Computed values

| Formula | System | Functional | Remark | Result |
|---|---|---|---|---|
| Cl2 adsorbed on fluorinated bixbyite Y2O3(111), with 3.1 bridging F per nm² | coverage 0.52 per nm², intact | r2SCAN+rVV10 | partly dissociated, with a bond stretched by over 18%; at best metastable, as a reacted form is lower in r2SCAN+rVV10 | E_def,surf 0.80 eV; distortion energy of the adsorbate, E_dist,ads 0.84 eV; interaction energy of the deformed adsorbate and surface -2.63 eV; nonlocal dispersion contribution to the adsorption energy -0.23 eV; change in zero-point energy upon adsorption 0.03 eV; highest adsorbate harmonic frequency 308 cm-1 |
| PH3/Si(111)-(2×2) adatom/rest-atom reconstruction (bare) | non-dissociative adsorption, θ = 0.65 nm⁻² | r2SCAN+rVV10 | the gap nearly closes, so it's sensitive to the cell and method | E_def,surf 0.69 eV; distortion energy of the adsorbate, E_dist,ads 0.19 eV; interaction energy of the deformed adsorbate and surface -1.49 eV; nonlocal dispersion contribution to the adsorption energy -0.16 eV; change in zero-point energy upon adsorption 0.09 eV; highest adsorbate harmonic frequency 2457 cm-1 |
| HfCp(NMe2)3 adsorbed on bare monoclinic HfO2(001) | coverage 0.95 per nm², intact | r2SCAN+rVV10 | partly dissociated, with a bond stretched by over 18%; the surface is metastable, as it has a lower form; a bond of the surface opens | E_def,surf 1.85 eV; distortion energy of the adsorbate, E_dist,ads 3.72 eV; interaction energy of the deformed adsorbate and surface -9.67 eV; nonlocal dispersion contribution to the adsorption energy -1.20 eV |
| SiH3(NMe2) adsorbed on bare NiO(100) | non-dissociative adsorption, θ = 0.73 nm⁻² | r2SCAN+rVV10 | no Hubbard U | E_def,surf 0.49 eV; distortion energy of the adsorbate, E_dist,ads 2.13 eV; interaction energy of the deformed adsorbate and surface -4.58 eV; nonlocal dispersion contribution to the adsorption energy -0.51 eV |
| ZrCl4 adsorbed on bare Ni(100) | coverage 1.04 per nm², intact | r2SCAN+rVV10 | - | E_def,surf 0.56 eV; distortion energy of the adsorbate, E_dist,ads 3.21 eV; interaction energy of the deformed adsorbate and surface -7.18 eV; nonlocal dispersion contribution to the adsorption energy -0.83 eV; change in zero-point energy upon adsorption 0.01 eV; highest adsorbate harmonic frequency 331 cm-1 |
| BCl3 on InP(100)(2×2) terminated by P dimers carrying one H per dimer | non-dissociative adsorption, θ = 0.72 nm⁻² | r2SCAN+rVV10 | - | E_def,surf 0.26 eV; distortion energy of the adsorbate, E_dist,ads 1.29 eV; interaction energy of the deformed adsorbate and surface -2.67 eV; nonlocal dispersion contribution to the adsorption energy -0.32 eV; change in zero-point energy upon adsorption 0.00 eV; highest adsorbate harmonic frequency 738 cm-1 |
| W(CO)6 adsorbed on bare Pd(111) | coverage 0.95 per nm², intact | r2SCAN+rVV10 | at best metastable, as a reacted form is lower in r2SCAN+rVV10 | E_def,surf 0.23 eV; distortion energy of the adsorbate, E_dist,ads 2.64 eV; interaction energy of the deformed adsorbate and surface -5.64 eV; nonlocal dispersion contribution to the adsorption energy -0.98 eV |
| octafluorocyclobutane adsorbed on fluorinated monoclinic ZrO2(-111), with 18.0 F per nm² | non-dissociative adsorption, θ = 0.75 nm⁻² | r2SCAN+rVV10 | the surface is metastable, as it has a lower form | E_def,surf 0.04 eV; distortion energy of the adsorbate, E_dist,ads 0.02 eV; interaction energy of the deformed adsorbate and surface -0.56 eV; nonlocal dispersion contribution to the adsorption energy -0.35 eV |
| Mo(CO)6 adsorbed on hydroxylated β-Ga2O3(010), with 5.8 terminal OH and 5.8 bridging OH per nm² | coverage 0.73 per nm², intact | r2SCAN+rVV10 | - | E_def,surf 0.09 eV; distortion energy of the adsorbate, E_dist,ads 0.02 eV; interaction energy of the deformed adsorbate and surface -0.88 eV; nonlocal dispersion contribution to the adsorption energy -0.51 eV |
| ClF3 on free-standing single-layer h-BN | non-dissociative adsorption, θ = 0.74 nm⁻² | r2SCAN+rVV10 | - | E_def,surf 0.04 eV; distortion energy of the adsorbate, E_dist,ads 0.03 eV; interaction energy of the deformed adsorbate and surface -0.48 eV; nonlocal dispersion contribution to the adsorption energy -0.17 eV; change in zero-point energy upon adsorption 0.01 eV; highest adsorbate harmonic frequency 652 cm-1 |
| C2H4 adsorbed on bare GaN(10-10) | coverage 1.01 per nm², intact | r2SCAN+rVV10 | - | E_def,surf 0.84 eV; distortion energy of the adsorbate, E_dist,ads 2.30 eV; interaction energy of the deformed adsorbate and surface -4.90 eV; nonlocal dispersion contribution to the adsorption energy -0.22 eV; change in zero-point energy upon adsorption 0.11 eV; highest adsorbate harmonic frequency 3108 cm-1 |
| W(CO)6 adsorption on clean P6_3mc ZnO(10-10) | non-dissociative adsorption, θ = 0.75 nm⁻² | r2SCAN+rVV10 | - | E_def,surf 1.39 eV; distortion energy of the adsorbate, E_dist,ads 1.71 eV; interaction energy of the deformed adsorbate and surface -4.65 eV; nonlocal dispersion contribution to the adsorption energy -0.62 eV |
| SiMe3(NMe2) adsorbed on bare anatase TiO2(001) | coverage 0.78 per nm², intact | r2SCAN+rVV10 | the clean slab may have lower forms; the real surface's reconstruction is left out | E_def,surf 0.45 eV; distortion energy of the adsorbate, E_dist,ads 0.34 eV; interaction energy of the deformed adsorbate and surface -2.87 eV; nonlocal dispersion contribution to the adsorption energy -0.58 eV |
| ZnEt₂ on the pristine GaSb(110) surface | non-dissociative adsorption, θ = 0.63 nm⁻² | r2SCAN+rVV10 | at best metastable, as a reacted form is lower in r2SCAN+rVV10 | E_def,surf 0.34 eV; distortion energy of the adsorbate, E_dist,ads 1.29 eV; interaction energy of the deformed adsorbate and surface -2.62 eV; nonlocal dispersion contribution to the adsorption energy -0.45 eV |
| Mo(CO)6 adsorbed at the bare (0001) face of β-Si3N4 | non-dissociative adsorption, θ = 0.67 nm⁻² | r2SCAN+rVV10 | the surface is metastable, as it has a lower form; at best metastable, as a reacted form is lower in r2SCAN+rVV10 | E_def,surf 3.40 eV; distortion energy of the adsorbate, E_dist,ads 5.95 eV; interaction energy of the deformed adsorbate and surface -14.52 eV; nonlocal dispersion contribution to the adsorption energy -0.67 eV |
| HBr adsorbed on fluorinated MgO(111), with 13.1 bridging F per nm² | coverage 1.09 per nm², intact | r2SCAN+rVV10 | - | E_def,surf 0.01 eV; distortion energy of the adsorbate, E_dist,ads 0.00 eV; interaction energy of the deformed adsorbate and surface -0.15 eV; nonlocal dispersion contribution to the adsorption energy -0.09 eV; change in zero-point energy upon adsorption 0.02 eV; highest adsorbate harmonic frequency 2606 cm-1 |
| OH adsorbed on fluorinated α-Al2O3(1-102), with 8.2 terminal F and 8.2 bridging F per nm² | coverage 0.82 per nm², intact | r2SCAN+rVV10 | the gap nearly closes, so it's sensitive to the cell and method; the surface is metastable, as it has a lower form; a bond of the surface opens | E_def,surf 5.31 eV; distortion energy of the adsorbate, E_dist,ads 0.01 eV; interaction energy of the deformed adsorbate and surface -7.00 eV; nonlocal dispersion contribution to the adsorption energy -0.05 eV; change in zero-point energy upon adsorption 0.18 eV; highest adsorbate harmonic frequency 3814 cm-1 |
| acetylacetone (enol) adsorbed on GaAs(100)-(2×2), ending in As dimers with one H each | non-dissociative adsorption, θ = 0.78 nm⁻² | r2SCAN+rVV10 | - | E_def,surf 0.03 eV; distortion energy of the adsorbate, E_dist,ads 0.01 eV; interaction energy of the deformed adsorbate and surface -0.68 eV; nonlocal dispersion contribution to the adsorption energy -0.41 eV |
| NH2 adsorbed on fluorinated bixbyite In2O3(111), with 3.4 bridging F per nm² | coverage 0.56 per nm², intact | r2SCAN+rVV10 | - | E_def,surf 0.13 eV; distortion energy of the adsorbate, E_dist,ads 0.05 eV; interaction energy of the deformed adsorbate and surface -1.33 eV; nonlocal dispersion contribution to the adsorption energy -0.13 eV; change in zero-point energy upon adsorption 0.12 eV |
| otherwise bare IrO2(110) slab with adsorbed GaMe3 | non-dissociative adsorption, θ = 0.83 nm⁻² | r2SCAN+rVV10 | distant slab atoms move, so it may depend on the cell's size; the thin slab distorts; at best metastable, as a reacted form is lower in r2SCAN+rVV10 | E_def,surf 0.20 eV; distortion energy of the adsorbate, E_dist,ads 0.55 eV; interaction energy of the deformed adsorbate and surface -2.94 eV; nonlocal dispersion contribution to the adsorption energy -0.50 eV |
| HNMe2 adsorbed on bare Cu(110) | coverage 0.93 per nm², intact | r2SCAN+rVV10 | - | E_def,surf 0.04 eV; distortion energy of the adsorbate, E_dist,ads 0.02 eV; interaction energy of the deformed adsorbate and surface -1.36 eV; nonlocal dispersion contribution to the adsorption energy -0.31 eV |
| Hf(NMe2)4 adsorbed on AlN(0001), with OH on three in four of the top Al atoms and H2O on the rest | non-dissociative adsorption, θ = 1.00 nm⁻² | r2SCAN+rVV10 | the slab has an unscreened polarization field; the surface is metastable, as it has a lower form; at best metastable, as a reacted form is lower in r2SCAN+rVV10 | E_def,surf 0.65 eV; distortion energy of the adsorbate, E_dist,ads 1.04 eV; interaction energy of the deformed adsorbate and surface -2.84 eV; nonlocal dispersion contribution to the adsorption energy -0.90 eV |
| EtOH on the clean InAs(110) surface | non-dissociative adsorption, θ = 0.64 nm⁻² | r2SCAN+rVV10 | - | E_def,surf 0.08 eV; distortion energy of the adsorbate, E_dist,ads 0.03 eV; interaction energy of the deformed adsorbate and surface -1.11 eV; nonlocal dispersion contribution to the adsorption energy -0.21 eV |
| Ta(NtBu)(NEt2)3 adsorbed on a free monolayer of WS2 | non-dissociative adsorption, θ = 0.72 nm⁻² | r2SCAN+rVV10 | - | E_def,surf 0.00 eV; distortion energy of the adsorbate, E_dist,ads 0.03 eV; interaction energy of the deformed adsorbate and surface -1.00 eV; nonlocal dispersion contribution to the adsorption energy -0.88 eV |